Simulation summary

When Ti<sub>3</sub>Nb<sub>2</sub>N<sub>5</sub> (R-3m) (-3.6% biaxial strain in the (10-10) plane, other dimensions held) is calculated with PET-MAD-S 1.6 (machine-learned potential), the strain energy per atom is 52.95 meV atom⁻¹ and the ⟨σ<sub>∥</sub>⟩ (tension positive) is -25.81 GPa.
We ran DFT (PBEsol) on In2GaP3 (Imm2) and found that its hole effective mass m<sub>h</sub>* harmonically averaged over directions is 0.146 m_0.
When CoCuIn<sub>3</sub> (P3m1) (+2% biaxial strain in the (11-20) plane) is calculated with revPBE, the mean density of states in a window of roughly ±0.2 eV centred on E<sub>F</sub> is 0.417 states/eV per atom.
We ran DFT-LDA on Ga<sub>2</sub>AlNSb<sub>2</sub> (I-4m2) and found that its mean density of states in a window of roughly ±0.2 eV centred on E<sub>F</sub> is 0.341 states/eV per atom.
When BiSbTe2 (P3m1) (+1.2% biaxial strain in the (0001) plane) is calculated with SevenNet-l3i5+D3(BJ) (machine-learned potential), the strain energy per atom is 1.309 meV atom⁻¹ and the ⟨σ<sub>∥</sub>⟩ (tension positive) is 0.536 GPa.
When SnSi<sub>3</sub> (P3m1) (+0.8% biaxial strain in the (0001) plane) is calculated with DFT (PBE), the strain energy per atom is 1.445 meV atom⁻¹ and the ⟨σ<sub>∥</sub>⟩ (tension positive) is 1.232 GPa.
When beta-Si<sub>3</sub>N<sub>4</sub> is calculated with PBE+D4 (remark: doubtful: it includes the strain energy of another functional's geometry), the ΔE (vs. P31c phase) is -5.40 meV atom⁻¹.
We ran DFT (PBEsol) on LaPbGe (P-6m2) and found that its average volume per atom is 29 Å³/atom.
We ran DFT (PBE) on RuSi<sub>2</sub> (Fm-3m) (on the lattice of NiSi2) (remark: without LO-TO splitting) and found that its highest-frequency Γ mode without LO–TO splitting is 346 cm^-1.
When HfGe<sub>2</sub>SiO<sub>8</sub> (Pm) (+1.6% biaxial strain in the (001) plane) is calculated with DFT (PBEsol), the length of lattice vector a is 4.536 angstrom, the lattice parameter b is 2.966 angstrom, the length of lattice vector c is 8.846 angstrom, the ρ is 6.696 g/cm^3, the mean NN distance is 1.880 angstrom and the minimum first-shell coordination distance d<sub>min</sub> of Hf is 2.019 angstrom.
We ran DFT (PBEsol) on thiospinel NiCo<sub>2</sub>S<sub>4</sub> (-1.5% uniaxial strain along [001]) and found that its average volume per atom is 14 Å³/atom.
When AuCl (P6<sub>3</sub>/mmc) is calculated with DFT (PBEsol) (remark: doubtful: it relaxed to a cell whose proportions differ from the given one's by over 8%), the calculated electronic band gap is 0.0 eV.